DFT results

optB88-vdW//rev-vdW-DF2 gives the elementary step NH3* → NH2* + H* on F-covered Mo(110) with 10.7 preadsorbed F atoms per nm² (1.12 nm² cell) (remark: the same calculation in rev-vdW-DF2 missed its lab check on clean surfaces' barriers; the layer has a lower arrangement that the search missed; the barrier may be too high, as the path starts above the reactants' lowest state; any barrier to entering the layer is left out) an energy of the transition state relative to the gas-phase reactant of -0.30 eV.

RPBE//rev-vdW-DF2 predicts that the reaction RuCp2* → Ru(cyclo[CCHCHCHCH])(Cp)* + H* on Ru(0001) precovered with 7.5 NH per nm² (1.59 nm² cell) (remark: any barrier to entering the layer is left out) has an energy of the transition state relative to the gas-phase reactant of 1.51 eV.